Computed values

Task: estimate the r²SCAN result for Cl interstitial in low-density amorphous InGaZnO4 (5.53 g/cm³) (for E_F at the CB minimum and ½Cl2 as the reservoir, at the position where Cl settles at charge -1 as chloride, with bond distances of 2.45 Å to Ga and of 2.65 and 2.98 Å to In) (remark: a learned potential made the glass; not checked against measurements; one site in one model).
Answer: E_f (q = -1) -1.49 eV

Task: estimate the r2SCAN+rVV10 result for HfO2 in the polar orthorhombic Pca2_1 phase ((011) film, -1% biaxial strain, homogeneous switching with exchange of the polar and spacer layers).
Answer: average relative displacement of anions and cations on polarization reversal 0.584 Å and average dynamical charge per anion along the switching path -1.96 e

Task: estimate the PBEsol on rescaled r2SCAN geometries result for O_i in Zr [P63/mmc] (minimum-energy position, CN = 6 (O–Zr), via dissociation of H2O into dissolved O and free H2) (remark: the same calculation in r2SCAN missed its lab check on heats of solution).
Answer: energy of solution ΔE_sol (ZPE not included) -3.13 eV and zero-point-corrected dissolution energy (zero-point term from r²SCAN) -3.36 eV

Task: estimate the LDA result for a rutile TiO2 supercell (8 formula units) with 1 Zr substituting for Ti (stress-free, space group C2/m, the ideal rutile cell's axes a ≤ b) (remark: the same calculation in PBEsol on the r2SCAN+rVV10 structure missed its lab check).
Answer: ε_∞ along a 6.93, ε_∞ along b 6.93 and ε_∞ along c 8.22

Task: estimate the RPBE//r2SCAN+rVV10 result for the etch step (*O)2HfF2 + HF(g) → (*O)HfF3 + *OH (HF breaking the Hf-O back bond; once the site has reacted with 1 HF; Hf in place of the reacting Si atom; the site also has a dative bond to *OH) on hydroxylated (101) face of α-cristobalite (SiO2) bearing 4.9 Q³ silanols per nm² (1.63 nm² slab model) (remark: not checked against measurements; other bonds change too).
Answer: relative energy of the product at the best site found (separated reactants as zero) -0.47 eV

Task: estimate the r2SCAN+rVV10 result for Cl on S's site near the interface of amorphous HfO2 on monolayer MoS2 (1.3 Å from interface 1, on the MoS2 monolayer side) (remark: one site in one model; a metastable level in HSE06; includes a wider rearrangement of the stack; a broken-symmetry spin state; its depth differs with its charge; the same calculation in HSE06 missed its lab check).
Answer: E(-1/-2) − E_v, 1L-MoS2 1.31 eV

Task: estimate the ωB97M-V//ωB97X-D3(BJ) result for gaseous Ru(CO)(PH3)⁺ (cation of: carbonyl(phosphine)ruthenium).
Answer: spin degeneracy of the electronic ground state 2

Task: estimate the r2SCAN on HSE06 geometries result for Si on In's site next to interstitial O in bixbyite In2O3 [Ia-3] (charge 0, spin 1/2, on the In site with 6 O at a mean 2.19 Å, about C1 symmetry, nucleus: O with 1 Si at 1.68 Å and 3 In at 2.15 to 2.36 Å, 4.56 Å from the atom with the most spin) (remark: this charge is never the stable one; in a test radical the isotropic part was over 25% off the all-electron value).
Answer: a_iso(¹⁷O) -11.7 MHz and anisotropic ¹⁷O hyperfine coupling constant b (A∥ = a + 2b) -4.83 MHz

Task: estimate the r²SCAN result for Ti at the coincidence interface of Mo(110) with O-terminated α-quartz SiO2(0001) (one solute atom per 1.19 nm², matched at 17:6 surface cells, rotated by 4.7°, SiO2 strained by -0.9% and -4.3%) (remark: not checked against measurements; an idealized interface, with no sites tried inside the SiO2; the partner has distorted; the conductor would break within itself first; the fracture surfaces are metastable; the bare oxygen-rich face may have a lower form).
Answer: surface segregation energy E_seg^surf relative to substitution in bulk Mo, solute on the Mo fracture surface (negative if bound) -0.11 eV

Q: What does RPBE//r2SCAN+rVV10 give for the reaction H* + H* → H2(g) (recombinative desorption) at the two atoms of one dimer (Ge-H and Ge-H) on hydrogen-covered germanium (001)-2×1 surface with its in-plane lattice parameter changed by −1.5% (lateral cell area of 2.48 nm²) (remark: not checked against measurements)?
A: The E_rxn to fully separated products is 0.84 eV, the reaction energy to the adsorbed products, before desorption is 0.86 eV and the energy needed to release the adsorbed product into the gas phase is -0.02 eV.

Q: What does rev-vdW-DF2 give for the reaction CH3CHCH* → CH2CHCH* + H* on Si/Ti-terminated C54-TiSi2(131) (axes a < b < c) (remark: not checked against measurements)?
A: The reaction energy E_rxn, non-interacting separate adsorbates is 0.10 eV.

Task: estimate the HISS result for interstitial O in amorphous In-Ga-Zn oxide (In:Ga:Zn = 10:1:1) (at a site where it rests at charge 0 as a peroxide ion, with O bonded to Ga at 1.86 Å, In at 2.40 Å, and O bonded to Zn at 2.19 Å, In at 2.20 Å, In at 2.22 Å, Fermi level at the conduction band minimum, against ½O2) (remark: a learned potential made the glass; not checked against measurements, and a related check on crystals missed; a single hole may be bound too weakly; one site in one model).
Answer: E_f (q = -1) -0.73 eV

Task: estimate the CCSD(T)//PBE0-D3(BJ) result for the gas-phase reaction WOBr4 → WBr4 + O (remark: not checked against measurements).
Answer: bond dissociation enthalpy at 298 K 573.5 kJ/mol

Task: estimate the r²SCAN result for wurtzite AlN alloyed with Dy at 16.7% of the cation sites (unstressed, disorder represented by a single Al40Dy8N48 quasirandom cell) (remark: the same calculation in r2SCAN+rVV10 missed its lab check).
Answer: ε_∞ perpendicular to c 4.74 and ε_∞,∥ 4.88

Q: What does r2SCAN ΔSCF on r2SCAN+rVV10 geometries give for a B atom (in B2H6; bonded to 4 H, and to Zr of the surface) of reacted B2H6 (rearranged) on hydroxylated monoclinic ZrO2(-111), with 4.5 bridging OH per nm² (coverage 0.75 per nm²) (remark: not checked against measurements; other products may be lower)?
A: The BE(B 1s) − BE(B 1s, B bonded to 4 H and B in B2H6 gas) is -3.43 eV, the B 1s BE shift due to initial-state effects (ref. B bound to 4 H and B in B2H6 vapour) is -1.45 eV and the ΔBE_final-state(B 1s) vs. B bonded to 4 H and B in B2H6(g) is -1.98 eV.

Task: estimate the scalar-relativistic r2SCAN result for a pair of neutral Li and Ru atoms in vacuum (zero of energy at infinitely separated atoms, lowest electronic state obtained) (remark: not checked against measurements).
Answer: V(r = 0.1 Å) 8970.5 eV, V(r = 0.125 Å) 6181.5 eV, V(r = 0.15 Å) 4472.2 eV, V(r = 0.2 Å) 2618.4 eV, V(r = 0.25 Å) 1700.5 eV and V(r = 0.3 Å) 1158.4 eV